With r²SCAN+U+rVV10 shifted to the HSE06 gap, we obtain for CsLiVCl₆ (P312) a zero-frequency electronic refractive index of 1.81, a high-frequency dielectric constant ε∞ of 3.26, a refractive index at 589 nm of 1.91, an optical anisotropy Δn in the long-wavelength limit of 0.005, a refractive-index anisotropy at 589 nm of 0.027 and a direct-transition absorption onset at α = 1 × 10⁴ cm⁻¹ of 2.50 eV.